DFT results

## 3C-silicon carbide (F4̄3m, cubic), point defect Ta_C, charge +1, Ta relaxed off the site, no free-carrier scattering, 1e20 defects/cm³
HSE06 (partly with r²SCAN force constants) + T-matrix and Boltzmann transport results
remark: the same calculation in r2SCAN missed its lab check on dopants that give free carriers; the defect's scattering is probably a little low; may not be converged in the phonon mesh; from a small supercell, whose images affect the defect strongly
lattice thermal conductivity at 300 K (with only the defect's force-constant change): 238 W/(m K)